First-principles data

formula	space group	case	theory	remark	result
monoclinic BO<sub>3</sub>Sb	Cc	-	r²SCAN and r²SCAN+rVV10	signs depend on the cell's orientation	Pockels coefficient (r33) -7.13 pm/V; Pockels coefficient (r51) -3.64 pm/V; Pockels coefficient (r13) -3.43 pm/V; Pockels coefficient (r23) -2.89 pm/V; Pockels coefficient (r42) -2.12 pm/V; Pockels coefficient (r21) -1.79 pm/V
monoclinic hydrogen iodide (HI)	C2/c	-	r²SCAN+rVV10	-	rms displacement along one axis at 0 K (H) 0.198 Å; rms displacement along one axis at 0 K (I) 0.059 Å
trigonal La<sub>6</sub>MgS<sub>14</sub>Sn<sub>2</sub>	P3	-	r²SCAN	-	strongest infrared line 231 cm-1; strongest infrared line's intensity 2391 km/mol; total infrared intensity 11278 km/mol; highest polar longitudinal frequency 404 cm-1
monoclinic GaO<sub>2</sub>PS<sub>2</sub>	C2	-	r²SCAN	-	electronic permittivity 3.66; ionic permittivity 2.79; refractive index 1.91; birefringence 0.137; reflectance below the gap 0.098; electronic polarisability 12.7 Å³ per formula unit
monoclinic Ba<sub>2</sub>CaGa<sub>2</sub>P<sub>4</sub>	C2/m	-	r²SCAN+rVV10	-	rms displacement along one axis at 0 K (Ba) 0.041 Å; rms displacement along one axis at 0 K (Ca) 0.051 Å; rms displacement along one axis at 0 K (Ga) 0.044 Å; rms displacement along one axis at 0 K (P) 0.052 Å
LaCuF6	R-3	-	r²SCAN	without LO-TO splitting	highest zone-center phonon frequency 545 cm⁻¹
Mg3Ta2Al18	Fd-3m	-	r²SCAN	-	rms displacement along one axis at 0 K (Mg) 0.067 Å; rms displacement along one axis at 0 K (Ta) 0.026 Å; rms displacement along one axis at 0 K (Al) 0.055 Å
cubic F<sub>6</sub>LaRh	Fm-3m	-	HSE06	-	electronic permittivity 2.22; refractive index 1.49; birefringence 0.000; reflectance below the gap 0.039; electronic polarisability 10.9 Å³ per formula unit
Y2MoSiO8	I-4	-	r²SCAN	signs depend on the cell's orientation	electrons' part of the Pockels coefficient (r41) -0.83 pm/V; electrons' part of the Pockels coefficient (r63) -0.76 pm/V; electrons' part of the Pockels coefficient (r51) 0.68 pm/V; electrons' part of the Pockels coefficient (r13) 0.63 pm/V
Sr2CaBi2	P-3m1	at 600 K	r²SCAN+rVV10	-	lattice thermal conductivity within one 100 nm grain (a) 0.58 W/(m K); lattice thermal conductivity within one 100 nm grain (b) 0.58 W/(m K); lattice thermal conductivity within one 100 nm grain (c) 0.61 W/(m K)
orthorhombic InNi<sub>2</sub>Y<sub>2</sub>	Cmmm	-	r²SCAN	-	resistivity rise at 300 K 0.35 % per K; resistivity at 77 K 3.2 μΩ cm; resistivity of 8nm wire along best of three axes at 300 K 17 μΩ cm; current weighted mean free path at 300 K 8.6 nm; Drude lifetime at 300 K 15 fs; electronic thermal conductivity by Wiedemann Franz at 300 K 41 W/(m K)
h-BN	P63/mmc	at 300 K	r²SCAN+rVV10	-	lattice thermal conductivity within one 100 nm grain (a) 160 W/(m K); lattice thermal conductivity within one 100 nm grain (b) 160 W/(m K); lattice thermal conductivity within one 100 nm grain (c) 4.8 W/(m K)